1. tetragonal Zr2PdCu3In2 (P-4m2), neutral zirconium antisite on the indium site, 32 atoms per supercell: N12 density of electronic states g(E) within roughly 0.4 eV on either side of the Fermi level 0.425 states/eV per atom
2. triclinic CaSbO4 (P-1), (1 1 0) face, film 11.4 angstroms in thickness: HSE mean distance to the closest neighbouring atom 1.897 Å, film thickness t from the outermost nuclear positions 9.889 Å, smallest interatomic separation 1.418 Å